Task: estimate the HSE06 result for AgGaBr₄ (C222₁).
Answer: calculated band gap 3.9 eV

Q: What does r²SCAN+U give for Cs₄Fe₃I₅O₂₄ (P2)?
A: The bulk modulus is 95 GPa.

Task: estimate the r²SCANh result for K₃Na(NO₃)₄ (R3).
Answer: calculated band gap 4.7 eV

Q: What does HSE06 give for KWF₇ (Cmcm)?
A: The calculated band gap is 6.2 eV.

Task: estimate the scattering in proportion to the density of states in r²SCAN with spin-orbit coupling result for Sr₃LaP₃ (Cc) (temperature: 300, doping: 20).
Answer: Seebeck coefficient with 10²⁰ electrons per cm³ at 300 K, with scattering in proportion to the density of states -284 μV/K and Seebeck coefficient with 10²⁰ holes per cm³ at 300 K, with scattering in proportion to the density of states 49 μV/K

Q: What does r2SCAN give for MnNiAs (P4/nmm)?
A: The formation energy is -0.4 eV per atom.

Task: estimate the PBE0 result for RbTl₄F₅ (R3).
Answer: formation energy -1.9 eV per atom

Q: What does r2SCAN give for Cs2ZrMo3O12 (R32)?
A: The magnetic moment is 0.0 μB per atom.

Task: estimate the r²SCAN+U result for CaNi₂O₄ (P2₁/m).
Answer: density 4.69 g/cm³

Q: What does r²SCAN+U give for RbFeSiO₄ (P6₃)?
A: The density is 3.44 g/cm³ and the energy above competing phases is -27 meV/atom.

Task: estimate the PBE result for CeNi₂Bi₂ (C2/m).
Answer: density 10.13 g/cm³, energy above competing phases 123 meV/atom, cohesive energy 4.10 eV/atom and states at Fermi level 1.28 per eV per atom

Q: What does r2SCAN give for NaTlBi₂ (P4/mmm)?
A: The calculated band gap is 0.0 eV.